DFT results

Crystal	Space group	Method	Energy of formation [eV per atom]
Sr3LaCu4O8	Pmc2_1	r2SCAN meta-GGA	-2.07
SrYCr2O8	F222	r2SCAN+U	-2.58